The etch step (*O)3SiF + HF(g) + iPrOH(g) → (*O)2SiF2 + *OH + CH3(CH(CH3)(OH))(g) (HF breaking the Si-O back bond, with iPrOH as the proton's relay) on single-silanol-terminated (101) surface of α-cristobalite SiO2 with a hydroxyl density of 4.9 nm⁻² (lateral cell size: 1.63 nm²) was studied in r²SCAN+rVV10, where its zero-point energy term ΔZPE in the reaction barrier from the adsorbed state equals 0.03 eV, its zero-point energy difference, transition state minus isolated reactants equals 0.14 eV, its ZPE correction to the coadsorption energy of both molecules before reaction equals 0.11 eV and its ΔZPE of reaction (isolated reactants to isolated products) equals 0.09 eV.
an isolated pair of neutral K and Cu atoms (lowest electronic state found, head-on collision, by centre-of-mass energy) was studied in scalar-relativistic MP2 (remark: not checked against measurements), where its apsis of the collision at 1000 eV equals 0.508 angstrom and its apsis of the collision at 3000 eV equals 0.3385 angstrom.
Within RPBE on rescaled rev-vdW-DF2 geometries, the Al/Sc-terminated (111) face of Al3Sc with one boron atom substituted at a top-layer aluminum site (B shifts off the site during geometry optimization) (remark: the same calculation in rev-vdW-DF2 missed its lab check on pure metals) is found to have a substitution energy of B for Al (B referenced to gas-phase BH3 minus 3/2 H2, Al to solid Al) of 0.97 eV and an energy of segregation from the corresponding site 4.9 Å deep to this site (negative if favorable) of -0.29 eV.
heavily Bi-doped Si3Ge (P-4m2) with 0.694% substitution on the Si sublattice (2.5×10²⁰ cm⁻³) (ordered alloy, periodic array of neutral dopants, site beside 2 Si and 2 Ge, at the undoped r2SCAN lattice, site symmetry mm2, no spin-orbit coupling) was studied in DFT-r2SCAN (remark: not checked against measurements; another form is close in energy, and other methods may prefer it; the sampled k-points may miss some valleys), where its Fermi level referenced to the CBM in the charged, jellium-compensated undoped cell with as many conduction electrons equals 0.252 eV.
An O atom (bonded to 3 In and 1 Ga; 3.59 Å from the defect) at interstitial H (charge -1; as a hydroxyl; nearest metals In at 2.7 Å, In at 2.8 Å, In at 2.8 Å, Ga at 2.8 Å and Ga at 2.9 Å) in InGaZnO4 in a low-density amorphous state at 4.75 g/cm³ was studied in DFT-r2SCAN (remark: such values missed their lab check; a learned potential made the glass; it may ionize in a larger cell; metals trap two of the electrons, and in HSE06 such forms are almost never as stable as charge +1; includes a lasting rearrangement of the glass; the sign means little, as η is near 1), where its ¹⁷O quadrupolar coupling constant C_Q equals 0.82 MHz and its quadrupole asymmetry parameter η equals 0.93.
HfCl4 adsorbed on a full inhibitor layer of diethyl sulfide (bound by Et2S → C2H5S* + C2H5*; 2.5 per nm²) on clean Ru(0001) (1.57 nm² periodic slab model) was studied in r²SCAN+rVV10 (remark: the inhibitors move aside, over an unknown barrier), where its shortest chlorine–ruthenium distance, from the molecule to the surface equals 2.48 angstrom, its shortest hafnium–ruthenium distance, from the molecule to the surface equals 2.55 angstrom, its height of the precursor Hf atom above the topmost heavy atom of the undisturbed layer equals -1.9 angstrom and its net molecular charge in the adsorbed state (Bader partitioning) equals -0.46 e.
N_O in monoclinic zirconium(IV) oxide (most stable configuration of each charge state) was studied in DD-r²SCAN (remark: not checked against measurements), where its lowest diagonal component of the elastic dipole tensor in its principal axes, for charge state -1 and a Fermi level at the valence band edge (positive if it swells the crystal) equals 1.5 eV, its P_2 (principal elastic dipole components ordered P_1 ≤ P_2 ≤ P_3, positive = expansive), q = -1, E_F = E_VBM equals 1.9 eV and its P_max(q = -1, E_F = E_VBM), largest eigenvalue of the elastic dipole tensor (positive = expansion) equals 6.6 eV.
Within PBE0-D3(BJ), the gas-phase reaction Rh(EtCp)(C2H4)2 + NH3 → Rh(NH2)(C2H4)2 + EtCpH (remark: not checked against measurements) is found to have an enthalpy change of the reaction at 298 K of 206.1 kJ/mol and a molar reaction entropy Δ_rS_m at 298 K and 1 bar of 48 J/(mol K).
the AbA–BcB–AbA–BaB stacking configuration of 4-layer MoSe2 (anion positions in capital letters, lowest atomic plane first) was studied in r²SCAN+rVV10 (remark: not checked against measurements), where its V_2 − V_1 (mean electrostatic potential at each layer's atoms, layers numbered from the bottom) equals -38.3 mV, its charge transfer (CT) in electrons from lower layer 1 to upper layer 2 equals 1.41 ×10¹² cm⁻², its V_3 − V_2 (mean electrostatic potential at each layer's atoms, layers numbered from the bottom) equals 46.3 mV, its charge transfer (CT) in electrons from lower layer 2 to upper layer 3 equals -1.53 ×10¹² cm⁻², its V_4 − V_3 (mean electrostatic potential at each layer's atoms, layers numbered from the bottom) equals -6.9 mV and its charge transfer (CT) in electrons from lower layer 3 to upper layer 4 equals 0.10 ×10¹² cm⁻².
SiHCl(ads) → SiCl(ads) + H(ads) on the Mo(321) surface was studied in harmonic transition-state theory on RPBE//rev-vdW-DF2, where its lg(k_fwd/s⁻¹) at 200 °C equals 13.0, its lg(k_fwd/s⁻¹) at 300 °C equals 13.1, its lg(k_fwd/s⁻¹) at 400 °C equals 13.1 and its 300 °C reverse rate constant per site at unit coverages, log10(k/s⁻¹) equals 7.9.
An O atom (in CO; bonded to C; accepting an H bond from N) of reacted CO (turned into CH2NO (with NH2 from the slab, on Si)) on Si(100)-(2×1):H,NH2 with one of each on every dimer and all NH2 along the same edge of the row (surface coverage 0.85 nm⁻²) was studied in r²SCAN+rVV10 (remark: other products may be lower), where its bond distance R(O–C) equals 1.23 angstrom, its H···acceptor distance of the hydrogen bond accepted from N equals 2.02 angstrom and its height along the surface normal, measured from the adsorbate-free slab's topmost heavy atom equals 0.7 angstrom.
Within harmonic transition-state theory on optB88-vdW//rev-vdW-DF2, the dissociation of adsorbed SiI3 into adsorbed SiI2 and I on the Ni/Si-terminated NiSi(111) surface (remark: the same calculation in rev-vdW-DF2 missed its lab check on barriers) is found to have a lg(k_fwd/s⁻¹) at 200 °C of 12.3, a lg(k_fwd/s⁻¹) at 300 °C of 12.3 and a lg(k_fwd/s⁻¹) at 400 °C of 12.4.
Within ωB97X-D3(BJ), gaseous RuH(NH2)(cod)(CO)2 (cod: 1,5-cyclooctadiene) is found to have an electric dipole moment of 3.72 D.
anatase TiO2 with 2 Sc for Ti and 1 O vacancy in 8 formula units (lowest arrangement found, stress-free, space group P1) was studied in DFT-PBEsol (remark: not checked against measurements; the anatase cell is probably only metastable; the anatase cell is partly reconstructed), where its lowest Γ-point optical phonon frequency (23-atom cell, no LO-TO splitting) equals 74 cm⁻¹ and its highest optical phonon frequency at q = 0 (23-atom cell, no non-analytical correction) equals 927 cm⁻¹.
Within ωB97X-D3(BJ), the product complex of the gas-phase ligand exchange RuF5 + BH3 → RuHF4 + BH2F (quartet) is found to have a ΔS(298 K, 1 bar) relative to separated reactants of -96.1 J/(mol K), a Hirshfeld group charge Q of the atoms originating from the first reactant of -0.17 e and a summed atomic spin populations Σρ_spin of the reactant 1 fragment of 3.02.
Fe_i in monoclinic hafnium(IV) oxide (defect density 1e20 cm-3, +3 charge state, 3 unpaired spins, electron-phonon scattering not included) was studied in HSE06 (partly with r²SCAN force constants) + T-matrix and Boltzmann transport (remark: the same calculation in r2SCAN missed its lab check on dopants that give free carriers; the defect's scattering is probably a little low; leaves out scattering by the defect's spin or reorientation; the host's anharmonic force constants fit less well than usual), where its ⟨τ_ph-def⁻¹⟩ at 1.5 THz (IFC perturbation only) equals 6.3 ns⁻¹, its ⟨τ_ph-def⁻¹⟩ at 2 THz (IFC perturbation only) equals 20 ns⁻¹, its ⟨τ_ph-def⁻¹⟩ at 3 THz (IFC perturbation only) equals 69 ns⁻¹, its ⟨τ_ph-def⁻¹⟩ at 4 THz (IFC perturbation only) equals 100 ns⁻¹, its ⟨τ_ph-def⁻¹⟩ at 6 THz (IFC perturbation only) equals 130 ns⁻¹ and its ⟨τ_ph-def⁻¹⟩ at 8 THz (IFC perturbation only) equals 110 ns⁻¹.